Simulation summary

## hexagonal Al3Mg6Sr2 (P-62m)
r2SCAN results
spectral width of the indefinite-permittivity range: 0.00 eV
average interband dielectric loss factor ε″ over the 800–2500 nm band: 43

## SrNiGe3 (I4mm)
r2SCAN results
imaginary dielectric function ε2 (interband only) at 0.5 eV: 45
imaginary dielectric function ε2 (interband only) at 0.75 eV: 41
imaginary dielectric function ε2 (interband only) at 1 eV: 37
imaginary dielectric function ε2 (interband only) at 1.25 eV: 20
imaginary dielectric function ε2 (interband only) at 1.5 eV: 17
imaginary dielectric function ε2 (interband only) at 2 eV: 21

## tetragonal FeMn2CrN (P4/mmm)
r2SCAN results
mean Bader effective charge QB of Cr: 0.75 e
mean Bader effective charge QB of Mn: 0.61 e
mean Bader effective charge QB of Fe: -0.29 e
mean Bader effective charge QB of N: -1.67 e

## C12H17Cl3N2Pd (P-1)
r2SCAN+rVV10 results
effective hole mass along a direction tilted 12° from the normal to the b–c plane: 28 m_0

## SrCuSi (P63/mmc)
r2SCAN results
lightness in the CIE L*a*b* color space: 85
a* coordinate in CIELAB color space: -4
yellowness (b*): 6
metric chroma C*ab: 7

## monoclinic TiPbAg2F8 (P2/m)
HSE06 results
theoretical Eg^dir: 3.61 eV
theoretical Eg (with SOC): 3.45 eV
theoretical lowest direct bandgap including spin-orbit interaction: 3.52 eV

## NaCl-type cadmium telluride
r2SCAN+rVV10 results
elastic modulus c11: 99.4 GPa
elastic modulus c12: 36.2 GPa
elastic modulus c44: 18.9 GPa

## orthorhombic indium oxyhydroxide (InO(OH)) (Pmn21)
r2SCAN results
G: 67.4 GPa
elastic modulus: 173 GPa
Poisson's coefficient ν: 0.28
theoretical density: 6.12 g/cm³
modulus of hydrostatic compression: 132 GPa
universal anisotropy index A^U: 0.32
observed: density = 6.25 g/cm³ (X-ray density)

## trigonal PdYKCl6 (P312)
r2SCAN+rVV10 results
me* (∥ ab): 12 m_0

## trigonal ordered Hf0.5Zr0.5ZnGa (P-3m1)
r2SCAN results
R(450 nm): 45 %
R(550 nm): 48 %
R(633 nm): 51 %
R(650 nm): 52 %

## tetragonal Co2LaB2 (I4/mmm)
r2SCAN results
imaginary dielectric function ε2 (interband only) at 3 eV: 10
imaginary dielectric function ε2 (interband only) at 5 eV: 6.6

## α-manganese pyrovanadate (P-1)
r2SCAN+U results
G: 34.3 GPa
elastic modulus: 90.8 GPa
Poisson's coefficient ν: 0.32
theoretical density: 3.83 g/cm³
modulus of hydrostatic compression: 82.9 GPa
universal anisotropy index A^U: 0.41
observed: Mn2V2O7 (thortveitite type, C2/m): density = 3.79 g/cm³ (pycnometry)

## orthorhombic Ga2MnSc (Cmcm)
r2SCAN results
absorption cross section per unit volume of a small sphere in water from 400 to 700 nm: 15 μm²/μm³
absorption cross section per unit volume of a small sphere in water from 700 to 1350 nm: 4.7 μm²/μm³

## monoclinic Sn2NiF6 (C2/c)
r2SCAN+U results
nearest-neighbour Ni–F distance: 2.00 Å
nearest-neighbour Sn–F distance: 2.11 Å

## hexagonal Ta4AgS8 (P63/mmc)
r2SCAN results
formation energy per atom: -1.12 eV per atom

## tetragonal ordered Cs2.75Li0.25MnO4 (I-42m)
r2SCAN+U results
V/N: 21.4 A^3/atom

## fluckite CaMn(HAsO4)2·2H2O
r2SCAN+U+rVV10 results
formation energy per atom: -1.62 eV per atom

## monoclinic ordered LiHg0.5Cd0.5F3 (Cm)
r2SCAN results
theoretical energy gap: 3.12 eV

## hexagonal Mg5Ca (P6/mmm)
r2SCAN results
lightness in the CIE L*a*b* color space: 91
a* coordinate in CIELAB color space: 0.00
yellowness (b*): 0.00
metric chroma C*ab: 1

## orthorhombic In4Au2Eu (Pnma)
r2SCAN results
orbital-resolved DOS at EF for Eu 5d (eV⁻¹ per Eu atom): 0.41
orbital-resolved DOS at EF for Eu 4f (eV⁻¹ per Eu atom): 0.47
orbital-resolved DOS at EF for Au 5d (eV⁻¹ per Au atom): 0.069
orbital-resolved DOS at EF for In 5s (eV⁻¹ per In atom): 0.078
orbital-resolved DOS at EF for In 5p (eV⁻¹ per In atom): 0.33

## triclinic Ti2ON2 (P1)
r2SCAN results
splitting of the top two valence bands: 0.01 eV

## La4Ir2F (Fd-3m)
r2SCAN results
net magnetic moment μ: 0.11 Bohr magnetons per atom

## monoclinic BeH2Br2 (C2/c)
r2SCAN+rVV10 results
electron effective mass m*: 0.52 m_0

## trigonal RbBiSe2O8 (P-3)
r2SCAN results
density-of-states mass of conduction electrons: 0.67 m_0
effective density of states in the conduction band at 300 K: 1.4e+19 per cm³
energy offset of the second conduction band from the first: 1.17 eV
hole effective mass mh*: 7.8 m_0
hole DOS effective mass: 16 m_0
effective density of states for holes at T = 300 K: 1.5e+21 per cm³

## VF3 (I41/a)
r2SCAN+U results
effective mass of holes in the a–b plane: 5.9 m_0
hole effective mass along c: 5.2 m_0

## monoclinic zinc pyroarsenate (Zn2As2O7) (C2/m)
r2SCAN results
first-order pressure coefficient of the electronic gap: 37.6 meV/GPa
theoretical dE_g/d ln V: -4.33 eV
theoretical aV (lowest direct gap): -4.85 eV
modulus of hydrostatic compression: 115 GPa

## tetragonal Co9FeTa2 (P4/mmm)
r2SCAN results
formation energy per atom: -0.04 eV per atom

## Sc2Fe2Si2C (C2/m)
r2SCAN results
EFG tensor eigenvalue Vzz for Si: 3.27 ×10²¹ V/m²
(Vxx − Vyy)/Vzz at the Si site: 0.80
EFG tensor eigenvalue Vzz for C: -3.45 ×10²¹ V/m²
(Vxx − Vyy)/Vzz at the C site: 0.42

## orthorhombic Zr6Hf3O (Cmc21)
r2SCAN results
G: 59.6 GPa
elastic modulus: 152 GPa
Poisson's coefficient ν: 0.28
theoretical density: 8.66 g/cm³
modulus of hydrostatic compression: 114 GPa
universal anisotropy index A^U: 0.04

## Ca2Pd5Zn2Bi (P4/mbm)
r2SCAN results
orbital-resolved DOS at EF for Ca 3d (eV⁻¹ per Ca atom): 0.13
orbital-resolved DOS at EF for Pd 4d (eV⁻¹ per Pd atom): 0.10
orbital-resolved DOS at EF for Zn 3d (eV⁻¹ per Zn atom): 0.006
orbital-resolved DOS at EF for Bi 6s (eV⁻¹ per Bi atom): 0.072
orbital-resolved DOS at EF for Bi 6p (eV⁻¹ per Bi atom): 0.26

## orthorhombic BiAgFr2 (Cmcm)
r2SCAN+rVV10 shifted to the HSE06 gap results
refractive index along the a axis at 589 nm: 3.39
refractive index for 589 nm light polarised parallel to the b-axis: 3.98
index of refraction along c at a wavelength of 589 nm: 4.26

## Ba2In5Al3 (P-4m2)
r2SCAN results
incompressibility: 46 GPa